NbCo₂ in R-3m, no. 166, nickel-for-cobalt substitution (site 2 of 2), +0.5% equibiaxial strain parallel to (111), Ni doping level 25% by RPBE => electronic DOS in a window of about ±0.4 eV centered on the Fermi energy 1.487 states/eV per atom
WMoO₂S₂ in P-6m2, no. 187, neutral tungsten monovacancy, 24-atom supercell by optB86b-vdW => electronic DOS in a window of about ±0.4 eV centered on the Fermi energy 0.342 states/eV per atom
Ta₂PdS₆, tungsten-for-tantalum substitution in a sheet, 16.7% W doping by DFT (PBEsol) => electronic DOS in a window of about ±0.4 eV centered on the Fermi energy 0.168 states/eV per atom
maldonite (Au₂Bi), cadmium-for-gold substitution, 25% Cd doping by DFT (PBEsol) => electronic DOS in a window of about ±0.4 eV centered on the Fermi energy 0.326 states/eV per atom
MgAg₆Zn in P4/mmm, no. 123, aluminum-for-magnesium substitution, 1 out of 4 by DFT (PBEsol) => electronic DOS in a window of about ±0.4 eV centered on the Fermi energy 0.277 states/eV per atom
NbSeTe in P-6m2, neutral O interstitial, 24-atom cell by DFT (PBE) (remark: doubtful) => electronic DOS in a window of about ±0.4 eV centered on the Fermi energy 0.746 states/eV per atom
ZrTiN₂ in R-3m, no. 166, neutral zirconium monovacancy, 28-atom supercell by DFT (PBEsol) => electronic DOS in a window of about ±0.4 eV centered on the Fermi energy 0.292 states/eV per atom
Hf₃Zr₂N₅ in C2/m, no. 12, neutral hafnium-on-zirconium antisite defect, 30-atom supercell by DFT (PBE) => electronic DOS in a window of about ±0.4 eV centered on the Fermi energy 0.322 states/eV per atom